Simulation summary

r2SCAN+rVV10 predicts that a 4-atom Pt cluster on Ru(0001) (lowest heaped or upright form) has a shortest Pt-Pt distance within the cluster of 2.56 Å, a shortest distance to a surface Ru atom of 2.54 Å, a net Bader charge on the cluster of -0.99 e, a net Hirshfeld spin moment on the cluster of 0.0 μB and an adhesion energy against the free cluster frozen in this shape (positive if bound) of 11.81 eV.
r2SCAN+rVV10 predicts that an adsorbed platinum cluster of 2 atoms on clean TiN(100) (lowest-energy 3D or upright configuration) has a shortest Pt-Pt distance within the cluster of 2.32 Å, a shortest distance to a surface N atom of 2.00 Å, a net Bader charge on the cluster of -0.89 e, a net Hirshfeld spin moment on the cluster of 0.0 μB and an adhesion energy against the free cluster frozen in this shape (positive if bound) of 4.79 eV.
r2SCAN+rVV10 gives a 5-atom Pt cluster on bare WC(0001), ending in W (lowest heaped or upright form) a shortest Pt-Pt distance within the cluster of 2.58 Å, a shortest distance to a surface W atom of 2.52 Å, a net Bader charge on the cluster of -2.97 e, a net Hirshfeld spin moment on the cluster of 0.0 μB and an adhesion energy against the free cluster frozen in this shape (positive if bound) of 20.02 eV.
DFT (PBEsol) gives Pt_2/θ-TaN(0001)-Ta (clean surface, Ta-terminated) (energetically best arrangement flat on the substrate) a shortest Pt-Pt distance within the cluster of 2.95 Å, a shortest distance to a surface Ta atom of 2.55 Å, a net Bader charge on the cluster of -1.73 e, a net Hirshfeld spin moment on the cluster of 0.0 μB and an adhesion energy against the free cluster frozen in this shape (positive if bound) of 13.01 eV.
r2SCAN+rVV10 gives an adsorbed platinum cluster of 5 atoms on clean monoclinic HfO₂(-111) (lowest-energy 3D or upright configuration) a shortest Pt-Pt distance within the cluster of 2.50 Å, a shortest distance to a surface O atom of 2.01 Å, a net Bader charge on the cluster of -0.26 e, a net Hirshfeld spin moment on the cluster of 0.1 μB and an adhesion energy against the free cluster frozen in this shape (positive if bound) of 7.52 eV.
r2SCAN+rVV10 gives a 2-atom Pt cluster on the bare, p(2×2)-reconstructed Si(100) surface with buckled dimers (most stable structure found, including reactions with the surface) (remark: it reacts with the surface, and a lower structure may well be missing) a shortest Pt-Pt distance within the cluster of 2.55 Å, a shortest distance to a surface Si atom of 2.36 Å, a net Bader charge on the cluster of -2.23 e, a net Hirshfeld spin moment on the cluster of 0.0 μB and an adhesion energy against the free cluster frozen in this shape (positive if bound) of 8.67 eV.